Calculated properties

Co3Al2B2 [Cmmm] by MACE-MPA-0 (machine-learned potential) → volume 9.7 Å³ per atom
Zr2PdAu3 [P4mm] by DFT (LDA) (remark: doubtful: it includes the strain energy of another functional's geometry) → formation energy -0.75 eV per atom
SrZnSi [P-6m2], lattice parameters set to LaZnSi values by MACE-MPA-0 (machine-learned potential) → elastic constant C44 33.16 GPa, Poisson's ratio (Hill average) 0.248, longitudinal speed of sound in a polycrystal 5.011 km/s, transverse speed of sound in a polycrystal 2.901 km/s, elastic Debye temperature 339.3 K
Fe3Mn2Pt4Ni3 [P2/m] by DFT-r2SCAN (remark: not the ground state) → density of states within about 0.4 eV of the Fermi level 0.599 states/eV per atom, spin polarisation near the Fermi level -39.33 %, largest spin moment on one atom 3.674 μB
MnH2 [I4/mmm] by HSE06+SOC (remark: not the ground state) → computed band gap 0.00 eV
Ti3Zr3VBi2 [P-62m] by PET-OMat-S (machine-learned potential) → bulk modulus 93 GPa
TaNb2MoW12 [Fmmm], under 4 GPa pressure by DFT-PBEsol → computed band gap 0.00 eV
Ba2LaCoO6 [Fm-3m] by DFT-HSE06 → magnetic moment 0.20 μB per atom
RuAu4Cu3 [Pmmm] by DFT-r2SCAN → density 15.04 g/cm³, mean distance to the nearest neighbour 2.670 Å, lattice constant a 2.752 Å, lattice constant b 4.671 Å, lattice constant c 9.270 Å, mean distance from the Ru site to its 12 nearest neighbours 2.830 Å
SrAl2O4 [P21], under biaxial strain of -1.5% in the (100) plane, other dimensions fixed by DFT-r2SCAN (remark: doubtful) → hole mass (harmonic mean over directions) 6.554 m_e
Ni2CuIn4 [R-3m] by MACE-MPA-0 (machine-learned potential) → bulk modulus 70 GPa
MnIr3Al2 [P4/mmm] by DFT (LDA) (remark: not the ground state) → computed band gap 0.00 eV
In4Hf2PbO12 [P1] by SCAN → computed smallest direct gap 1.926 eV
Rh3Al [Pmmn] by OFR2 → density of states within about 0.2 eV of the Fermi level 0.870 states/eV per atom
B4NP2As [P3m1] by WC → computed band gap 0.00 eV
Hg5ZnSe5Te [P3], lattice parameters set to Cd5ZnSe5Te values by DFT-HSE06 → computed band gap 0.20 eV